Calculations on Fe5Si in No. 65 with DFT-PBEsol (remark: doubtful: it relaxed to a cell whose proportions differ from the given one's by over 8%) yield a min. optical phonon freq. at Γ (imag. as negative) of 132.4 cm⁻¹.